First-principles data

formula	functional	calculated min. direct gap [eV]
cubic perovskite LiSrF3	HSE06	9.57